Calculated properties

At the r2SCAN level, InAu₂Ti₂ in P4/mbm, #127 shows an electric field gradient V_zz at Ti of 5.84 ×10²¹ V/m², an EFG asymmetry (Ti) of 0.27, an unsigned quadrupole coupling constant (QCC) of Ti of 34.9 MHz, a position of the highest-frequency peak in the titanium NQR spectrum of 7.42 MHz, an electric field gradient V_zz at In of 4.31 ×10²¹ V/m² and an EFG asymmetry (In) of 0.00.
According to r2SCAN, Ni₂ErB₂C in I4/mmm, #139 has a mean Bader atomic volume of erbium of 13.4 Å³, a mean Bader atomic volume of nickel of 11.7 Å³, a mean Bader atomic volume of boron of 6.5 Å³ and a mean Bader atomic volume of carbon of 13.6 Å³.
According to r²SCAN+U, TaMnO₄ in P2/c, #13 has an unsigned quadrupole coupling constant (QCC) of Ta of 1521 MHz and a position of the highest-frequency peak in the tantalum NQR spectrum of 321 MHz.
At the r2SCAN level, GaIrV₆ in Amm2, #38 shows an unscreened Drude plasma frequency ħω_p of 2.55 eV, a minimum unscreened plasma energy over polarizations of 2.03 eV, a lowest plasmon energy ħω_pl of 19.48 eV, a plasmonic figure of merit −ε′/ε″ at 633 nm of 0.16, an absorptance averaged over the solar spectrum in the opaque limit of 36 % and a visible light transmittance of a 10 nm film of 17 %.
According to r2SCAN, Ga₄Ir₄Ni₅ in I4/m, #87 has a computed band gap in the presence of spin-orbit coupling of 0.00 eV.
According to r2SCAN, Pt₃IrNb₁₂ in Pmmm, #47 has a DOS(E_F) (with SOC) of 0.99 per eV per atom and a cohesive energy with SOC of 6.61 eV per atom.
According to r2SCAN, ScY₂LaO in P4/mmm, #123 has an unsigned quadrupole coupling constant (QCC) of O of 0.524 MHz and a position of the highest-frequency peak in the oxygen NQR spectrum of 0.157 MHz.
At the r2SCAN level, La2Pt4In3Ge in P-4m2 shows an interband ε_2 at 3 eV of 8.4 and an interband ε_2 at 5 eV of 7.6.